Simulation summary

Task: estimate the r2SCAN+rVV10 result for a short-circuited NiSi₂(110)/HfO₂(001)/NiSi₂(110) capacitor with a ferroelectric Pca2_1 film (8 cation planes thick, fluorite-type NiSi2 strained to fit the film, abrupt single-domain model, polarization counted from cubic fluorite, polarized from bottom to top, with one O moved from the film's outermost layer into the electrode at the bottom interface, one per 79 Å², neutral cell) (remark: not checked against measurements).
Answer: number of electrons that the defect gives the bottom electrode's own atoms (Bader) 0.14, number of electrons that the defect gives the top electrode's own atoms (Bader) -0.29, Bader charge of the moved O -1.62 e and depth of the moved O past the electrode's first metal plane 2.44 Å

Q: What does r²SCAN give for an O atom (bonded to 2 In and 1 Ga; 3.06 Å from the defect) at an O vacancy holding one H (charge -1; as H on metal; the missing O was bonded to 2 In, 1 Ga and 1 Zn; nearest metals Ga at 2.1 Å, In at 2.1 Å, Zn at 2.5 Å, In at 2.5 Å and In at 3.6 Å) in amorphous 3:2:1 indium-gallium-zinc oxide (remark: not checked against measurements; a learned potential made the glass; metals trap two of the electrons, and in HSE06 such forms are almost never as stable as charge +1; includes a lasting rearrangement of the glass; without the cell's charged background, about 0.2 eV higher per unit of positive charge; with the core hole its sign may differ)?
A: The initial-state O 1s binding-energy shift (relative to its element's mean in the defect-free film) is 0.10 eV and the initial-state O 1s binding-energy shift (relative to the same atom without the defect) is -0.25 eV.

Q: What does transition-state theory on RPBE with r2SCAN+rVV10's prefactor give for a single W adatom on a coherently strained Re bilayer on a substrate of Ru(0001) (remark: not checked against measurements; the added element's arrangement is assumed)?
A: The rate per path of hopping in the easiest direction (25 °C) is 290000 s⁻¹, the rate per path of hopping in the easiest direction (100 °C) is 6.9e+06 s⁻¹, the rate per path of hopping in the easiest direction (250 °C) is 2.6e+08 s⁻¹ and the rate per path of hopping in the easiest direction (400 °C) is 1.9e+09 s⁻¹.

Task: estimate the RPBE//r2SCAN+rVV10 result for the removal of one surface atom as SiCl4(g) on rearranged model of free-OH-bearing amorphous SiO₂ with HCl adsorbed at an areal density of 4.1 nm⁻² (1.45 nm² cell) (remark: not checked against measurements; a rebuilt layer, which a real surface needn't reach; an upper bound; one patch of a glass that a learned potential made).
Answer: removal energy (at the easiest site found, with any ligands taken from the surface) 0.20 eV

Task: estimate the rev-vdW-DF2 result for subsurface interstitial H under the stepped Rh(211) surface (the most weakly bound atom of an adsorbed layer of 9.9 H atoms/nm² (7 per cell), with the others left on the surface, most stable site up to 2.15 Å deep) (remark: this method missed its lab check on pure metals).
Answer: energy relative to H on the surface 0.61 eV

Task: estimate the G0W0@ωB97X-D3(BJ)//ωB97X-D3(BJ) result for gaseous SnFCl2 (name: dichlorofluorotin) (remark: not checked against measurements).
Answer: binding energy of occupied level 13 (counted from the highest, with levels of like energy grouped) 25.3 eV, binding energy of occupied level 14 (counted from the highest, with levels of like energy grouped) 25.7 eV and binding energy of occupied level 15 (counted from the highest, with levels of like energy grouped) 35.6 eV

Q: What does HSE06 ΔSCF on r2SCAN geometries give for the (Sc_Ga + Fᵢ) complex in gallium mononitride (GaN) (charge -1, atom: F with 1 Sc at 1.97 Å, 2 Ga at 2.01 Å and 6 N at 2.32 to 2.47 Å, part of the defect) (remark: such values missed their lab check, which had only other elements)?
A: The core-level F 1s binding-energy shift (relative to F on N's site at charge +2) is -3.44 eV.

Task: estimate the ωB97M-V/SMD//B3LYP-D4 result for aqueous-phase Si–N bond breaking by H₃PO₄ in silicon nitride modeled by the SiF₃-NHSiH₃ cluster (4 further explicit waters, etchant at 1 mol/L, associative path) (remark: this method missed its lab check; another path, with a much lower barrier, may be taken instead; ωB97M-V's Si-N barriers are far below those from measured etch rates).
Answer: gas-phase electronic part of the Gibbs energy barrier at 25 °C 75.5 kJ/mol, continuum solvation part of the Gibbs energy barrier at 25 °C -10.6 kJ/mol, zero-point part of the Gibbs energy barrier at 25 °C -12.9 kJ/mol, thermal enthalpy part of the Gibbs energy barrier at 25 °C 1.1 kJ/mol and entropic (-TΔS) part of the Gibbs energy barrier at 25 °C -5.4 kJ/mol

Q: What does rev-vdW-DF2 give for an ordered monolayer of the phosphonic acid C11H26NO3P (R-PO(OH)2 → RPO3H* + ½ H2, R = 11-aminoundecyl) on bare Ag(111) (remark: not checked against measurements; a small difference, which magnifies errors)?
A: The reaction energy per added molecule (on going from 3.47 to 3.97 per nm², negative if favourable) is -2.5 eV and the reaction energy per added molecule (on going from 3.97 to 4.63 per nm², negative if favourable) is -1.6 eV.

Q: What does r2SCAN+rVV10 give for the reaction SiH3Cl(g) → SiH3* + Cl* (dissociative adsorption) at two neighbouring atoms of a step's edge (bare C and bare C) on 4H-SiC(0001) with single-bilayer steps and hydrogen passivation everywhere but the reaction site (2.62 nm² cell) (remark: not checked against measurements)?
A: The adsorption energy before reaction (negative if bound) is -0.24 eV and the reaction energy (from the separated reactants to the product) is -1.79 eV.

Q: What does HSE06 on r2SCAN geometries give for a Zn atom (bonded to 4 O; 2.27 Å from the defect) at interstitial H (charge +1; as a hydroxyl; nearest metals Zn at 2.3 Å, In at 2.7 Å, Zn at 2.8 Å, In at 2.9 Å and Zn at 3.0 Å) in indium zinc oxide (amorphous, 1 In per 2 Zn) (remark: such values missed their lab check; a learned potential made the glass; includes a lasting rearrangement of the glass)?
A: The quadrupole coupling C_Q of ⁶⁷Zn is -25.1 MHz.

Q: What does ωB97X-D3(BJ) give for the gas-phase ligand exchange Ti(N(CH3)2)2Cl2 + SiH3N(CH3)2 → Ti(N(CH3)2)3Cl + SiH3Cl?
A: The reaction entropy at 298 K and 1 bar is -31.6 J/(mol K) and the zero-point contribution to the reaction enthalpy is -2.0 kJ/mol.

Task: estimate the r2SCAN molecular dynamics result for the recoil ejection of Si from the surface of chlorine-terminated silicon (111) surface with one Cl on each topmost atom (kick along the outward normal to the Si atom, which has 4 Si-Si bonds to the surface and lies 2.83 Å below the highest atom, 1.15 nm² cell at 0 K, one trajectory after a recoil of 14.1 eV).
Answer: greatest force pulling the Si back 5.05 eV/Å, rise of the Si at the greatest force 1.97 Å, angle of its flight from the normal (as the Si comes clear) 19 degrees, kinetic energy of its lateral motion (as the Si comes clear) 0.09 eV, kinetic energy of the slab (as the Si comes clear) 2.11 eV and largest displacement in the slab (as the Si comes clear) 0.70 Å

Q: What does r²SCAN give for an O atom (bonded to 2 In, 1 Ga and 1 Zn; 2.87 Å from the defect) at an O vacancy with one H 2.1 Å away (charge -1; as H on metal; the missing O was bonded to 1 Ga and 3 Zn; the metals nearest to the vacant site are Ga at 1.5 Å, Zn at 1.7 Å, Zn at 1.8 Å, Zn at 2.0 Å and Zn at 3.3 Å) in amorphous 1:1:2 indium-gallium-zinc oxide (remark: not checked against measurements; a learned potential made the glass; it may ionize in a larger cell; metals trap two of the electrons, and in HSE06 such forms are almost never as stable as charge +1; without the cell's charged background, about 0.2 eV higher per unit of positive charge; with the core hole its sign may differ)?
A: The initial-state O 1s binding-energy shift (relative to its element's mean in the defect-free film) is -0.07 eV and the initial-state O 1s binding-energy shift (relative to the same atom without the defect) is -0.12 eV.

Q: What does r2SCAN+rVV10 with HSE06 band edges give for La on Pb's site in galena (PbS) in Fm-3m (in the growth that favours it most, with chemical potentials relative to the elements of -4.32 eV for La and 0 eV for Pb) (remark: not checked against measurements)?
A: The formation energy with Fermi level at valence band top (charge +1) is -0.49 eV and the formation energy with Fermi level in mid gap is -0.09 eV.

Q: What does r2SCAN ΔSCF give for an In atom (neighbours O at 2.02, 2.07, 2.26 and 2.27 Å; H at 1.79 Å; nearest metal Zn at 3.31 Å; 1.79 Å from the defect) at an O vacancy holding two H (charge +2; as one H on metal and a hydroxyl; the missing O was bonded to 2 In, 1 Ga and 1 Zn; nearest metals In at 2.2 Å, Zn at 2.2 Å, In at 2.3 Å, Ga at 2.3 Å and In at 3.4 Å) in amorphous 5:1:3 indium-gallium-zinc oxide (remark: not checked against measurements; a learned potential made the glass; without the cell's charged background, about 0.2 eV higher per unit of positive charge)?
A: The core-level In 3d binding-energy shift (relative to its element's mean in the defect-free film) is 0.17 eV.

Q: What does r²SCAN give for the (C_S + Ti_Mo) complex in 2H-molybdenum(IV) sulfide in No. 194 (2H polytype, at the measured lattice, charge 0, Cs symmetry, local vibrational mode: the 2nd highest of 3)?
A: The harmonic wavenumber is 599 cm-1 and the harmonic wavenumber (¹³C in place of ¹²C at the defect's C) is 580 cm-1.

Task: estimate the optB88-vdW//rev-vdW-DF2 result for the dissociation of adsorbed Si₂Cl₆ into adsorbed SiCl₂SiCl₃ and Cl on PF₃-precovered Co/Si-terminated CoSi(100) (3.4 PF₃/nm²) (1.17 nm² cell) (remark: the same calculation in rev-vdW-DF2 missed its lab check on clean surfaces' barriers).
Answer: activation barrier from the adsorbed reactant 0.15 eV, energy of the transition state relative to the gas-phase reactant -1.10 eV and energy of the transition state less that on the clean surface, both relative to the gas 0.57 eV

Q: What does LAK on r2SCAN geometries give for an O atom (bonded to 2 In and 1 Zn; 2.62 Å from the defect) at an O vacancy (charge 0; the missing O was bonded to 2 In, 1 Ga and 1 Zn; nearest metals In at 1.7 Å, Ga at 1.8 Å, In at 2.7 Å, Zn at 2.7 Å and Ga at 3.6 Å) in amorphous 3:1:2 indium-gallium-zinc oxide (remark: such values missed their lab check; a learned potential made the glass)?
A: The quadrupole coupling C_Q of ¹⁷O is 3.94 MHz.

Q: What does B3LYP-D4/C-PCM give for the intermediate in the aqueous cleavage of the Si-N bond of Si(NH2)2(OH)-N(SiH3)2 (a cluster model of silicon nitride) by water (helped by NH3) (3 further explicit waters, etchant at 1 mol/L, associative path; at this point: adduct)?
A: The Si-N distance (bond to the leaving group) is 1.773 Å.

Task: estimate the HSE06-D3(BJ)//r2SCAN+rVV10 result for the reaction O-H* + Hf(NEtMe)4 → O-Hf(NEtMe)3* + HNEtMe (first ligand exchange) on chlorinated α-Al2O3(0001), with 5.1 terminal Cl and 5.1 bridging OH per nm² (1.37 nm² cell) (remark: not checked against measurements).
Answer: adsorption energy before reaction (negative if bound) -0.70 eV and reaction energy (from the separated reactants to the separated products, at the best site found) -1.35 eV

Q: What does GGA-PBEsol give for the band of the antisymmetric Si-N stretch of NH bonded to two Si (one mode per cell) at the reacting site after the step N-H* + HfBr4 → N-HfBr3* + HBr on β-Si₃N₄(0001) (NH₂: 6.0 nm⁻², NH: 6.0 nm⁻²) (1.5 nm² cell) (remark: the product may have lower forms)?
A: The mean length of the stretching bonds is 1.713 Å.

Q: What does HSE06-D3//r2SCAN+rVV10 give for WCl₅ adsorption on clean Ia-3 In₂O₃(111) (coverage 0.56 per nm², intact) (remark: not checked against measurements; the gap nearly closes, so it's sensitive to the cell and method; at best metastable, as a reacted form is lower in r2SCAN+rVV10)?
A: The adsorption energy (negative if bound) is -3.52 eV.

Task: estimate the r²SCAN result for diffusion of the interstitial Cu along the Σ13 (320)[001] symmetric tilt grain boundary in rock-salt TiN (remark: not checked against measurements).
Answer: migration barrier (along [001]) 2.35 eV